DFT results

## CeCd(PO4)2 (I-4m2, No. 119)
r2SCAN results
mean Bader basin volume (Ce): 14.9 Å³
mean Bader basin volume (Cd): 13.2 Å³
mean Bader basin volume (P): 2.8 Å³
mean Bader basin volume (O): 14.2 Å³

## USb (R-3m, No. 166)
r²SCAN+rVV10 results
mean Bader basin volume (U): 24.6 Å³
mean Bader basin volume (Sb): 37.4 Å³

## HfTe4Cl6 (P-1)
r²SCAN+rVV10 results
mean Bader basin volume (Hf): 11.4 Å³
mean Bader basin volume (Te): 35.0 Å³
mean Bader basin volume (Cl): 30.5 Å³

## Ba2Cu2F7 (P-1, No. 2)
r²SCAN+U results
mean Bader basin volume (Ba): 24.6 Å³
mean Bader basin volume (Cu): 12.2 Å³
mean Bader basin volume (F): 15.6 Å³